Task: estimate the optB88-vdW//rev-vdW-DF2 result for the reaction Ti(N(CH3)2)2Cl2* → Ti(CH3NCH2)(N(CH3)2)Cl2* + H* on N/Ti-terminated TiN(100) (remark: the same calculation in rev-vdW-DF2 missed its lab check; the barrier may be too low, as DFT didn't follow the whole path).
Answer: Ea from the adsorbed reactant 1.74 eV and transition-state energy relative to the gas-phase reactant -1.88 eV

Task: estimate the PBEsol result for Sc_W in body-centered cubic wolfram (remark: this method missed its lab check).
Answer: ΔE^f (hydrostatic, ΔV/V0 = -1.5%) 58 meV, ΔE^f (hydrostatic, ΔV/V0 = +1.5%) -65 meV, E_f(ε) − E_f(0) for biaxial strain ε = -2% in the (110) plane 68 meV, E_f(ε) − E_f(0) for biaxial strain ε = +2% in the (110) plane -125 meV, ΔEf at -1% strain under uniaxial stress along [100] 15 meV and ΔEf at +1% strain under uniaxial stress along [100] -21 meV

Task: estimate the PBEsol ΔSCF on r2SCAN+rVV10 geometries result for an O atom (in C2H5O; bonded to C, and to 2 Zn of the surface) of reacted Si(OEt)4 (split into C6H15O3Si (on O and Zn) and C2H5O (on Zn)) on clean a-InGaZnO₄ slab (areal coverage of 0.86 per square nanometer) (remark: its lab check passed, but had no case like this; one small patch, and a learned potential made the glass; other products may be lower).
Answer: O 1s XPS binding energy referred to the vacuum level of the surface before adsorption and calibrated to a single measured peak 537.08 eV and O 1s binding energy shift relative to the substrate peak 1.00 eV

Q: What does RPBE + transition-state theory with a kT/h prefactor give for a Si•(O₂Si) dangling bond near the Si(001)/SiO₂ boundary in interface model 2 (0.9 Å into the amorphous SiO2 from interface 1, total charge 0, reaction: Si-H + H2O → Si-OH + H2) (remark: one path at one site in one model; not checked against measurements)?
A: The decadic logarithm of the forward rate constant in 1/s, corrected for zero-point energy, at 125 °C is -5.0 and the decadic logarithm of the forward rate constant in 1/s, corrected for zero-point energy, at 400 °C is 2.5.

Q: What does r2SCAN with HSE06 band edges give for interstitial N in zinc-blende GaP [F-43m] (with the pure elements as reservoirs) (remark: a lower state may be missing; not checked against measurements)?
A: The defect formation energy with EF halfway between the VBM and CBM is 2.49 eV and the most stable charge state with the Fermi level at midgap is 0.00 e.

Q: What does PBE0-D3(BJ)/SMD//B3LYP-D4 give for Si–Si oxidation by HO₂⁻(aq) in silicon modeled as the SiHF₂-SiH₃ cluster (stepwise oxidation mechanism, 3 additional explicit waters, etchant concentration 1 mol/L) (remark: this method missed its lab check; no saddle was found, so a constrained structure stands in for it; in ωB97M-V/SMD it lies below a neighboring minimum, so is no barrier from that side)?
A: The relative Gibbs energy of TS1 (Si-O formation, 25 °C, separated reactants taken as zero) is 17.6 kJ mol⁻¹.

Q: What does ωB97M-V//ωB97X-D3(BJ) give for the gas-phase dissociative ionization e⁻ + BMe2(NEtMe) → BMe(NEtMe) + CH3⁺ + 2 e⁻ (remark: not checked against measurements)?
A: The thermodynamic energy threshold E_thr at 0 K is 14.16 eV.

Task: estimate the a collision-limit estimate on r2SCAN-D4//PBE0-D3(BJ) result for the gas-phase reaction InMeCl2 → InCl2 + Me (remark: not checked against measurements).
Answer: log10 of an upper bound on the high-pressure rate constant in s⁻¹ at 200 °C -8.0, log10 of an upper bound on the high-pressure rate constant in s⁻¹ at 300 °C -3.5 and log10 of an upper bound on the high-pressure rate constant in s⁻¹ at 400 °C -0.2

Task: estimate the rev-vdW-DF2 result for CH₃CH₂CH₃ on Si-terminated NbSi₂(101̄2).
Answer: adsorption zero-point energy difference, adsorbed minus free state 0.01 eV, Bader charge on the adsorbate (net) -0.04 e, ΔWF on adsorption, 1.53 nm² per adsorbate -0.07 eV and highest harmonic vibrational frequency of the adsorbate 2998 cm-1

Task: estimate the rev-vdW-DF2 result for the reaction Rh(cod)(Cp)* + H* → Rh(cod)* + CpH* on Rh(111) (cod: 1,5-cyclooctadiene) (remark: this method puts whole depositions too far uphill).
Answer: surface reaction energy ΔE, each adsorbate in its own cell -1.42 eV

Task: estimate the r2SCAN+rVV10 on rescaled r2SCAN geometries result for O at a vacancy trap on the Si sublattice of RhSi (rhodium monosilicide) [Pnma] (O coordinated by 2 Si and 1 Rh, vacancy formation energy included, O referenced to O₂ gas and removed Si to elemental Si) (remark: not checked against measurements).
Answer: solution energy without ZPE correction 1.56 eV and solution energy including r2SCAN zero-point energy 1.58 eV

Q: What does B2GP-PLYP-D3(BJ)//ωB97X-D3(BJ) give for the gas-phase dissociative electron attachment e⁻ + GeH2(NMe2)2 → GeH2(NMe2)⁻ + NMe2 (remark: not checked against measurements)?
A: The thermodynamic energy threshold E_thr at 0 K is 1.59 eV.